{"formula": "gas-phase dissociation SnMe(CF3) → Sn(CF3) + CH3", "xc": "CCSD(T)//ωB97X-D3(BJ)", "remark": "not checked against measurements", "bond dissociation energy at 0 K [eV]": 2.42}
{"formula": "the gas-phase dissociation InH2I → InHI + H", "xc": "B2GP-PLYP-D3(BJ)//ωB97X-D3(BJ)", "remark": "not checked against measurements", "bond dissociation energy at 0 K [eV]": 2.76}
{"formula": "gas-phase dissociation AlCl(OEt) → AlCl + OEt", "xc": "r2SCAN-D4//ωB97X-D3(BJ)", "remark": "not checked against measurements; a structure keeps a stray imaginary mode", "bond dissociation energy at 0 K [eV]": 2.91}
{"formula": "dissociation of gaseous Te(SiH3)2 into Te(SiH3) and SiH3", "xc": "r2SCAN-D4//ωB97X-D3(BJ)", "remark": "not checked against measurements", "bond dissociation energy at 0 K [eV]": 2.55}